Calculated properties

We ran r2SCAN on Mg6RhPd2 (P-3m1) and found that its L* (CIELAB colour) is 82, its colour parameter a* is 1, its colour coordinate b* is 2 and its CIELAB chroma C* is 2. We ran r2SCAN on ErCo3Si2 (Imma, orthorhombic) and found that its L* (CIELAB colour) is 75, its colour parameter a* is 3, its colour coordinate b* is 5 and its CIELAB chroma C* is 6. We ran r2SCAN on HfPt2Cu (I4/mmm, tetragonal) and found that its L* (CIELAB colour) is 76, its colour parameter a* is 1, its colour coordinate b* is -5 and its CIELAB chroma C* is 5. When Ca2AuAl (Amm2, orthorhombic) is calculated with r2SCAN, the L* (CIELAB colour) is 83, the colour parameter a* is 0.00, the colour coordinate b* is 11 and the CIELAB chroma C* is 11. We ran r2SCAN on HfNbSi (I4/mmm) and found that its L* (CIELAB colour) is 79, its colour parameter a* is -2, its colour coordinate b* is 4 and its CIELAB chroma C* is 4. We ran r2SCAN on Ag12ZnSn3 (P4/mmm) and found that its L* (CIELAB colour) is 90, its colour parameter a* is 4, its colour coordinate b* is 14 and its CIELAB chroma C* is 14. When LaAu2Zn4 (P4_2/mnm, tetragonal) is calculated with r2SCAN, the L* (CIELAB colour) is 84, the colour parameter a* is -2, the colour coordinate b* is 2 and the CIELAB chroma C* is 3. We ran r2SCAN on Y3AuO (Cmcm, orthorhombic) and found that its L* (CIELAB colour) is 76, its colour parameter a* is -1, its colour coordinate b* is 10 and its CIELAB chroma C* is 10. We ran r2SCAN on DyRe2 (P63/mmc) and found that its L* (CIELAB colour) is 82, its colour parameter a* is 1, its colour coordinate b* is 5 and its CIELAB chroma C* is 5. We ran r2SCAN on MgPtCu2 (I-4m2, tetragonal) and found that its L* (CIELAB colour) is 83, its colour parameter a* is 0.00, its colour coordinate b* is 6 and its CIELAB chroma C* is 6. We ran r2SCAN on La8AgIn2 (Immm, orthorhombic) and found that its L* (CIELAB colour) is 83, its colour parameter a* is 0.00, its colour coordinate b* is 2 and its CIELAB chroma C* is 2. When Y2MgRh5Si2 (P4/mbm, tetragonal) is calculated with r2SCAN, the L* (CIELAB colour) is 79, the colour parameter a* is -1, the colour coordinate b* is 14 and the CIELAB chroma C* is 14. We ran r2SCAN on SrYPd2Al4 (Amm2, orthorhombic) and found that its L* (CIELAB colour) is 77, its colour parameter a* is 0.00, its colour coordinate b* is -1 and its CIELAB chroma C* is 1. We ran r2SCAN on Mg3AuGa (C2/m, monoclinic) and found that its L* (CIELAB colour) is 89, its colour parameter a* is -3, its colour coordinate b* is 1 and its CIELAB chroma C* is 3. When Y6AlS5 (C2/m, monoclinic) is calculated with r2SCAN, the L* (CIELAB colour) is 68, the colour parameter a* is 1, the colour coordinate b* is 5 and the CIELAB chroma C* is 5. When Hf4RhIr2 (R-3m, rhombohedral) is calculated with r2SCAN, the L* (CIELAB colour) is 74, the colour parameter a* is 0.00, the colour coordinate b* is 10 and the CIELAB chroma C* is 10. We ran r2SCAN on Ba3Rh4Zn4 (I-43m, cubic) and found that its L* (CIELAB colour) is 79, its colour parameter a* is -2, its colour coordinate b* is -1 and its CIELAB chroma C* is 2. We ran r2SCAN on ScMg5 (Cmmm, orthorhombic) and found that its L* (CIELAB colour) is 85, its colour parameter a* is 0.00, its colour coordinate b* is 0.00 and its CIELAB chroma C* is 0.00. We ran r2SCAN on HfTiZn (P4/mmm) and found that its L* (CIELAB colour) is 81, its colour parameter a* is -2, its colour coordinate b* is 2 and its CIELAB chroma C* is 3. When PdInGa4 (I4/mcm) is calculated with r2SCAN, the L* (CIELAB colour) is 88, the colour parameter a* is 1, the colour coordinate b* is -1 and the CIELAB chroma C* is 1. We ran r2SCAN on Y3Ni3Si (C2/m, monoclinic) and found that its L* (CIELAB colour) is 79, its colour parameter a* is 0.00, its colour coordinate b* is 4 and its CIELAB chroma C* is 4. When PdAg6Au5 (C2/m, monoclinic) is calculated with r2SCAN, the L* (CIELAB colour) is 85, the colour parameter a* is 0.00, the colour coordinate b* is 14 and the CIELAB chroma C* is 14. When NiIr3 (P4/mmm, tetragonal) is calculated with r2SCAN, the L* (CIELAB colour) is 89, the colour parameter a* is -1, the colour coordinate b* is 2 and the CIELAB chroma C* is 2. We ran r2SCAN on Ni3Ga (I4/mmm, tetragonal) and found that its L* (CIELAB colour) is 85, its colour parameter a* is -1, its colour coordinate b* is 7 and its CIELAB chroma C* is 7. When CaY4Se5 (I4/m, tetragonal) is calculated with r2SCAN, the L* (CIELAB colour) is 71, the colour parameter a* is 15, the colour coordinate b* is 64 and the CIELAB chroma C* is 66. We ran r2SCAN on Sc5HfN4 (C2/m, monoclinic) and found that its L* (CIELAB colour) is 73, its colour parameter a* is -2, its colour coordinate b* is 21 and its CIELAB chroma C* is 21. When Sr2Au4Zn3Ge (P-4m2) is calculated with r2SCAN, the L* (CIELAB colour) is 88, the colour parameter a* is 0.00, the colour coordinate b* is 1 and the CIELAB chroma C* is 1. When La2CoP (Amm2, orthorhombic) is calculated with r2SCAN, the L* (CIELAB colour) is 73, the colour parameter a* is 0.00, the colour coordinate b* is 5 and the CIELAB chroma C* is 5. We ran r2SCAN on VFe6Ge (P4/mmm, tetragonal) and found that its L* (CIELAB colour) is 80, its colour parameter a* is 0.00, its colour coordinate b* is 0.00 and its CIELAB chroma C* is 0.00. We ran r2SCAN on Pd5Cu2Sn (I4/mmm) and found that its L* (CIELAB colour) is 81, its colour parameter a* is 1, its colour coordinate b* is 7 and its CIELAB chroma C* is 7. We ran r2SCAN on CaY2Sc (R3m, rhombohedral) and found that its L* (CIELAB colour) is 80, its colour parameter a* is 0.00, its colour coordinate b* is 2 and its CIELAB chroma C* is 2. We ran r2SCAN on Au2Ga2Sn (P6_3/mmc, hexagonal) and found that its L* (CIELAB colour) is 90, its colour parameter a* is 0.00, its colour coordinate b* is -1 and its CIELAB chroma C* is 1.